{"formula": "OH-terminated amorphous SiO2 (4.1 OH nm⁻²)", "case": "bis(2,4-dimethylpentadienyl)ruthenium adsorbed on a full inhibitor layer of (dimethylamino)trimethylsilane (bound by SiMe3(NMe2) + H* → SiC3H9* + C2H7N; 2.8 per nm²), less one molecule per cell,, lateral cell area 1.45 nm², under 10 Pa of gas", "xc": "transition-state theory on optB88-vdW//r²SCAN+rVV10", "remark": "not checked against measurements; one patch of a glass that a learned potential made; the slab has a lower form; with estimated vibrations", "log10 θeq of the intact molecule at 250 °C, neglecting reactions": -6.1}
{"formula": "Cu(111) (clean surface)", "case": "MoO2Cl2 adsorbed on a full inhibitor layer of pyridine (bound by pyridine → C5H4N* + ½ H2; 4.7 per nm²), less one molecule per cell,, lateral cell area 1.48 nm², under 10 Pa of gas", "xc": "transition-state theory on r²SCAN+rVV10", "remark": "not checked against measurements; the inhibitors move aside, over an unknown barrier; with estimated vibrations", "log10 θeq of the intact molecule at 400 °C, neglecting reactions": -1.5}